First-principles data

MoCl5 adsorbed on Mo(321) precovered with 7.2 CO per nm² (1.11 nm² cell) was studied in rev-vdW-DF2 (remark: the layer rearranges into a higher form than its reference, and a lower one may exist; it may split as it lands), where its shortest bond from adsorbate Mo to surface Mo equals 2.66 Å, its shortest bond from adsorbate Cl to surface Mo equals 2.41 Å and its longest Mo-Cl bond length within the adsorbate equals 2.51 Å.